Simulation summary

When a shorted capacitor of polar (Pca21) ZrO2 (001) on Ti-ended TiN(111) and under Mo(110) (8 cation planes thick, rock-salt TiN and bcc Mo strained to fit the film, abrupt single-domain model, polarization counted from cubic fluorite, polarized away from the top interface) is calculated with TASK on r2SCAN+rVV10 geometries (remark: not checked against measurements; a band edge is near the Fermi level in r2SCAN+rVV10, so carriers may spill into the film), the electric field in the film perpendicular to the interfaces (positive in the polarisation direction) is -7.7 MV/cm.

When the Rh(110)/P21/c-ZrO2(001)/Rh(110) heterostructure in short circuit (8 cation planes thick, clamped to the polar phase's lattice, twofold axis a along the polar phase's long axis, fcc Rh strained to fit the film, abrupt single-domain model, at the narrower of its two interfaces) is calculated with r2SCAN+rVV10 (remark: not checked against measurements), the interfacial O–Rh contact density (O in the film, Rh in the electrode) is 8.8 per nm², the closest O(film)···Rh(electrode) contact is 1.97 Å, the average contact length d_avg from oxygen in the film to rhodium in the electrode is 2.12 Å, the interfacial Zr–Rh contact density (Zr in the film, Rh in the electrode) is 21.3 per nm², the closest Zr(film)···Rh(electrode) contact is 2.80 Å and the average contact length d_avg from zirconium in the film to rhodium in the electrode is 3.28 Å.

We ran DD-RSH-CAM on the Ru interstitial in Ga3AlP4 in P-43m (alloy with an ordered atomic arrangement) (remark: a lower state may be missing; a charge may not be stable; a further charge may be stable; this method missed its lab check) and found that its q_min (lowest stable charge state) is -2 e.

We ran ωB97M-V//ωB97X-D3(BJ) on the gas-phase ligand exchange Ni(CH3)Cl + Al(CH3)3 → Ni(CH3)2 + Al(CH3)2Cl (remark: not checked against measurements) and found that its ΔHTS (T = 298 K, triplet, step 2/2, rel. to separated reactants) is -33.9 kJ mol⁻¹.

We ran r2SCAN molecular dynamics on one impact of a neutral 25 eV Ar atom on rearranged amorphous SiO2 with F (incident along the normal, aimed at a point 0.1 Å from the highest atom, which is F, on a line that passes 0.10 Å from F 0.8 Å above the top and 1.02 Å from Si 0.4 Å below the top, slab at 0 K) (remark: the total energy wasn't well conserved; the slab is thin for this impact; one trajectory, not a mean; a learned potential made the glass) and found that its final kinetic energy of the remaining atoms after 979 fs is 1.34 eV, its final ΔE_pot (t = 979 fs) is 4.94 eV and its energy dissipated by the damping representing the surrounding solid by the end of the 979 fs run is 19.44 eV.

We ran G0W0@ωB97X-D3(BJ)//ωB97X-D3(BJ) on gaseous C2F3Br (name: bromotrifluoroethylene) and found that its BE of occupied level 1 (levels counted from the highest, degeneracies grouped) is 10.0 eV, its BE of occupied level 2 (levels counted from the highest, degeneracies grouped) is 11.8 eV, its BE of occupied level 3 (levels counted from the highest, degeneracies grouped) is 12.6 eV, its BE of occupied level 4 (levels counted from the highest, degeneracies grouped) is 14.5 eV, its BE of occupied level 5 (levels counted from the highest, degeneracies grouped) is 16.2 eV and its BE of occupied level 6 (levels counted from the highest, degeneracies grouped) is 16.9 eV.

We ran r2SCAN+rVV10 on the reaction Si-O + H2S → Si-SH + H-O of one molecule with one Si-O bond in borophosphosilicate glass with three B and two P to 14 Si (modelled as Si28B6P4O75) (at one 1.66 Å bond picked for a low transition state, with the attacked Si bonded to 4 O, and the leaving O to 1 P and 1 Si at an angle of 123° to the bond, in the product) (remark: the glass is a bond-switching model; other bonds change too) and found that its Si···O separation of the attacked centre and the leaving atom is 3.05 Å, its separation between the Si under attack and the incoming molecule's S is 2.11 Å, its d(S_molecule–H_transferred) is 3.84 Å and its distance between the leaving O and the transferred H is 0.99 Å.

When an O atom (neighbours Ga at 1.81 Å (which has 4 O), Ga at 1.97 Å (6 O), In at 2.16 Å (6 O)) in amorphous In-Ga-Zn oxide (In:Ga:Zn = 2:3:1) (defect-free, quenched sample 4) is calculated with DFT (r2SCAN) (remark: not checked against measurements; a learned potential made the glass), the O 1s binding energy shift without final-state effects, relative to the O average in the defect-free film is -0.53 eV.

We ran hybrid DFT (HSE06) on the Ge interstitial near the interface between HfO2/SiO2 and Si0.75Ge0.25(001) strained to Si (0.3 Å into the Si0.75Ge0.25 from interface 4, the lower (001) face of Si0.75Ge0.25 against SiO2, bonded to 3 Ge + 2 Si at charge +2, bonded to 1 Ge + 1 H + 1 Si at charge -1) (remark: one site in one model; shallow levels aren't counted; the defect moves or rebonds away from this site) and found that its sole stable charge state within the Si0.75Ge0.25 band gap is 0.00 e.

When substitutional W on the Hf site next to substitutional C on the O site in HfZrO4 in Pc (polar orthorhombic phase, Hf and Zr in alternate (001) planes, charge +1, spin 1/2, on the O site with 2 Hf and 1 Zr at a mean 2.11 Å, about C1 symmetry, nucleus: C with 1 W at 1.85 Å, 1 Hf at 2.36 Å and 1 Zr at 2.36 Å, part of the defect and with the most spin) is calculated with r2SCAN on HSE06 geometries (remark: this charge is never the stable one; in a test radical the isotropic part was over 25% off the all-electron value), the A_iso(¹³C) is 78.0 MHz and the b(¹³C) (where A∥ = a + 2b) is 46.8 MHz.

We ran RPBE ΔSCF on r2SCAN+rVV10 geometries on a C atom (bonded to 3 H and N; C-N 1.45 Å; one of 2 alike) of intact adsorbed Ta(NMe2)5 on (111) surface of iridium with 25% of its fcc hollows occupied by oxygen in a 2×2 superstructure (adsorbed at a surface density of 0.98 × 10¹⁴ per cm²) (remark: not checked against measurements; at best metastable, as a reacted form is lower) and found that its C 1s binding energy plus the adsorbate-free surface's work function, minus the 1s binding energy of C bonded to 3 H and N in gas-phase Ta(NMe2)5 is -0.27 eV.

When an O atom (neighbours Ga at 1.83 Å (which has 4 O), Ga at 1.89 Å (4 O), Zn at 1.93 Å (4 O)) in Ga-Zn-O in the amorphous phase (Ga:Zn at. ratio 1:2) (pristine, quenched model 3) is calculated with r2SCAN ΔSCF (remark: not checked against measurements; a learned potential made the glass), the ΔBE(O 1s) relative to the O mean in the defect-free film is -0.09 eV.

When an anatase-based superlattice with TiO2 and ZrO2 layers parallel to the (100) plane (2 and 2 cation planes in turn, stress-free, space group P2/c, the ideal anatase cell's axes, single domain at 0 K and fixed strain) is calculated with r2SCAN+rVV10 with PBEsol's Born charges and ε∞ (remark: this method missed its lab check), the orientationally averaged static dielectric constant is 36.6, the static εr normal to the layers is 27.3, the static relative permittivity along the a axis is 27.3, the static κ along the b axis is 57.1 and the static k value in the c direction is 25.4.

We ran DFT (r2SCAN) on an Al atom (bonded to 3 O at 1.82 to 1.86 Å and 3 Mo at 2.78 to 3.00 Å; 2.3 Å into the amorphous Al2O3 from the electrode's outer plane) in a stack of amorphous Al2O3 film between (110)-oriented molybdenum electrodes (remark: one small model of the interface; the stack has a lower, rebuilt form) and found that its topological (Bader) charge of Al in the ground state is 1.89 e and its number of electrons gained by the core-ionized atom in bands within ~1 eV of EF is 0.06.

When MoO2Cl2 on the clean (11-20) surface of 4H-polytype SiC (coverage 0.93 × 10¹⁴ cm⁻², molecular state) is calculated with rev-vdW-DF2//r2SCAN+rVV10 (remark: the same calculation in r2SCAN+rVV10 missed its lab check; partly dissociated, with a bond stretched by over 18%), the adsorption energy, defined as E(adsorbate/surface) − E(surface) − E(free adsorbate) is -4.34 eV.

We ran ωB97M-V//ωB97X-D3(BJ) on the gas-phase dissociation Ge(OH)(iPr-amd) → Ge(OH) + iPr-amd (iPr-amd: N,N'-diisopropylacetamidinato) (remark: not checked against measurements) and found that its bond dissociation energy at 0 K is 3.71 eV.

When substitutional C on the B site in BN in F-43m (total magnetic moment 1 μB for q = 0 and 0 μB for q = -1) is calculated with hybrid DFT (HSE06) (remark: one charge is never the lowest (negative U); such values missed their lab check), the E(q = 0, Req of q = -1) − E(q = 0, Req of q = 0) is 3.18 eV, the mean number of phonons emitted (Huang–Rhys factor) on relaxing in charge state 0 from the charge -1 geometry is 30, the effective phonon energy ħΩ in charge state 0, along the 0/-1 configuration coordinate is 104 meV, the E(q = -1, Req of q = 0) − E(q = -1, Req of q = -1) is 1.11 eV, the mean number of phonons emitted (Huang–Rhys factor) on relaxing in charge state -1 from the charge 0 geometry is 11 and the effective phonon energy ħΩ in charge state -1, along the 0/-1 configuration coordinate is 100 meV.

When the gas-phase reaction CoCp(CO)(NH3) → CoCp(NH3) + CO is calculated with a collision-limit estimate on CCSD(T)//PBE0-D3(BJ) (remark: not checked against measurements; a ground state's spin is unsure; the program warned about an electronic state), the log10(k∞,max/s⁻¹) at 200 °C is 5.3, the log10(k∞,max/s⁻¹) at 300 °C is 7.3 and the log10(k∞,max/s⁻¹) at 400 °C is 8.8.

We ran HSE06 on r2SCAN geometries on interstitial Ag at the full screw dislocation core in CdTe in F-43m (Burgers vector 1/2⟨110⟩, line along ⟨110⟩, core structure: shuffle set, in the middle of a six-membered ring, one defect per 18.5 Å of line) (remark: not checked against measurements) and found that its most stable charge state at the dislocation core with the Fermi level at mid-gap is 1 e, its equilibrium charge state q in the bulk for EF = E_VBM + Eg/2 is 1 e and its +3/+1 charge-state transition energy at the dislocation core, referenced to the bulk valence band edge is 0.37 eV.

We ran rev-vdW-DF2 on an ordered monolayer of the phosphonic acid C6H7O3P (R-PO(OH)2 → RPO3H* + H*, R = phenyl, H* on a surface anion) on pristine (10-10) face of GaN (packing density 4.06 molecules/nm², 2 per supercell) (remark: this kind of calculation missed its lab check; such changes were mostly too negative; protons moved, so the layer isn't quite the equation's product) and found that its work function change upon coating (vacuum level shift, no band bending) is -0.12 eV.

When substitutional Si on the In site next to substitutional Mg on the In site in bixbyite In2O3 (charge 0, C1 symmetry, local vibrational mode: the 5th highest of 6 found about its light atoms, mostly of atoms other than the defect's Si and Mg, in a phonon gap) is calculated with DFT (r2SCAN) (remark: its lab check passed, but had no case like this; the structure may be metastable in r2SCAN; further local modes may be missing; may lie within the host's longitudinal optical band), the harm. freq. is 274 cm-1, the ω_harm (²⁶Mg substituted for ²⁴Mg at the defect Mg) is 274 cm-1 and the harmonic frequency with ¹⁸O substituted for ¹⁶O at a nearby O site is 268 cm-1.

When the reaction Si-O + HBr → Si-Br + H-O of one molecule with one Si-O bond in Hf2Si2O5N2 (amorphous) (for one representative 1.67 Å Si–O bond, attacked Si coordinated by 2 O and 2 N, leaving O by 2 Si, Si–O–Si angle 129°) is calculated with PBE0-D3(BJ) on r2SCAN+rVV10 geometries (remark: not checked against measurements; a learned potential made the glass; other bonds change too; the search is unsure in glasses with a metal), the relative energy ΔE of the reactant complex (free gas + empty glass = 0) is 1.79 eV.

We ran transition-state theory with Eckart tunneling on r2SCAN-D4//ωB97X-D3(BJ) on the gas-phase protolysis Ti(N(CH3)2)3Cp + HI → Ti(N(CH3)2)2CpI + HN(CH3)2 (remark: the same calculation in ωB97M-V missed its lab check on rates; in ωB97M-V at 300 °C it's limited by collisions, so only an upper bound; overstated, as the saddle lies below the reactants) and found that its log₁₀ of the second-order rate constant (cm³ molecule⁻¹ s⁻¹) in the infinite-pressure limit at 100 °C is -9.6, its log₁₀ of the second-order rate constant (cm³ molecule⁻¹ s⁻¹) in the infinite-pressure limit at 200 °C is -9.6, its log₁₀ of the second-order rate constant (cm³ molecule⁻¹ s⁻¹) in the infinite-pressure limit at 300 °C is -9.5 and its log₁₀ of the second-order rate constant (cm³ molecule⁻¹ s⁻¹) in the infinite-pressure limit at 400 °C is -9.6.

When thermal ALD of Ni2Al3 on Al-terminated Ni2Al3(10-11) using Ni(EtCp)2 and Al(C2H5)3 dosed in that order (doses: 10 Pa for 2 s then 100 Pa for 10 s, with 5 s purges) is calculated with a mean-field microkinetic model on rev-vdW-DF2 (worse than guessing on published processes) (remark: this model missed its lab check; the model has no sink for the precursor's carbon, so any that stays limits growth; the cycles deposit an excess of the co-reactant's metal, with solid C favoured), the net growth per cycle (GPC) of Al at 200 °C is 1.3 atoms/nm² and the net growth per cycle (GPC) of Ni at 200 °C is 0.0086 atoms/nm².

We ran harmonic transition-state theory on rev-vdW-DF2 on the reaction HfCpCl3* → Hf(cyclo[CCHCHCHCH])Cl3* + H* on Si-terminated HfSi(210) (axes b < c < a) (remark: this method missed its lab check on barriers; the barrier may be too low, as DFT didn't follow the whole path) and found that its log10 of the forward rate constant in s⁻¹ at 200 °C is 4.8, its log10 of the forward rate constant in s⁻¹ at 300 °C is 6.3, its log10 of the forward rate constant in s⁻¹ at 400 °C is 7.3 and its log10 of the reactive sticking coefficient at 300 °C is 0.0.

We ran dielectric-dependent r2SCAN hybrid on r2SCAN geometries on Cr on Ge's site at the Lomer edge dislocation in Ge in Fd-3m (Burgers vector 1/2⟨110⟩, line along ⟨110⟩, glide plane (001), core structure: 5/7 ring, one defect per 16.1 Å of line) (remark: the same calculation in r2SCAN missed its lab check in Si; an electronic state is unsure; the crystal between the cell's cores is strongly sheared) and found that its binding energy to the dislocation, positive if they attract, Fermi level 12% of the way up the gap, charge -2 at the core and 0 in the bulk is 0.71 eV.

When one H sitting in an O vacancy of amorphous In-Ti oxide having In:Ti = 5:1 (averaged across sites, EF at the CBM, relative to half the O2 and half the H2 energies) is calculated with HISS (remark: a learned potential made the glass; not checked against measurements; single trapped electrons weren't searched, and may be lower in hybrids; some of its traps are shallow in r2SCAN, and may ionise in a larger cell; at some sites another trap is over 1 eV lower), the defect formation energy, q = -1 is 4.58 eV.

When the reaction Al(N(CH3)2)2(iPr-amd)* → Al(N(CH3)2)2* + iPr-amd* on Al-terminated NiAl(100) (iPr-amd: N,N'-diisopropylacetamidinate) is calculated with harmonic transition-state theory on r2SCAN+rVV10//rev-vdW-DF2 (remark: the same calculation in rev-vdW-DF2 missed its lab check on barriers), the log10 of the forward rate constant in s⁻¹ at 200 °C is 3.9, the log10 of the forward rate constant in s⁻¹ at 300 °C is 5.5, the log10 of the forward rate constant in s⁻¹ at 400 °C is 6.7, the common logarithm of the rate constant of the back reaction in s⁻¹ per site, at 300 °C and unit coverages is -4.4 and the log10 of the reactive sticking coefficient at 300 °C is 0.0.

We ran rev-vdW-DF2 on the band of the C-C stretch of CH bonded to two C and Ru (mixed with the bend of CH bonded to two C and Ru; the higher in wavenumber of 2 such; one mode per cell) at the reacting site before the step C5H5* + H* → CpH (earlier: CpH dissociates at a bond to H) on bare Ru(0001) (1.0 nm² cell) (remark: such values missed their lab check in r2SCAN+rVV10) and found that its harm. freq. is 1279 cm-1.

We ran r2SCAN+rVV10 on the band of the twist of SiH2 bonded to N and O (mixed with the C-C stretch of CH3 bonded to C; one mode per cell) at the reacting site before the step O-H* + O-SiH2(NHtBu)* → (O)2SiH2* + tBuNH2 (earlier: SiH2(NHtBu)2 binds at O-H and loses NHtBu as tBuNH2) on InGaZnO4 (amorphous, surface OH: 6.9 nm⁻²) (A_cell = 1.2 nm²) (remark: one small patch, and a learned potential made the glass) and found that its fraction of the band's vibrational character from the assigned motion is 46 %.

We ran RPBE on Co in P63/mmc (under a constant hydrostatic pressure of 4 GPa, in tension along [0001], other stresses relaxed, stress and strain counted from the hydrostatic state) (remark: not checked against measurements; in PBEsol an instability sets in before the peak) and found that its theoretical tensile strength, taken at the first true-stress peak is 36.2 GPa and its nominal tensile strain at the stress maximum is 27.5 %.

When N replacing O in a stack of amorphous HfO2 and amorphous SiO2 between TiN(001) electrodes, O excess 1.7 nm⁻² (7.2 Å from the electrode's outer plane at interface 1 (with the amorphous HfO2), in the amorphous HfO2, at a site bonded to 3 Hf, 8.6×10¹³ per cm²) is calculated with DFT (r2SCAN) (remark: one site in one model; the charge is unsure), the stable charge state for EF at the electrode Fermi level is -1 e.